fourth transition state in the aqueous cleavage of the Si-O bond of Si(OSiH3)3-OH (a cluster model of SiO2) by NH3, 3 further explicit waters, etchant at 1 mol/L, associative path; at this point: Si-O breaks | B3LYP-D4/C-PCM | length of the Si–O bond to the leaving group: 2.471 Å | imaginary frequency magnitude: 80 1/cm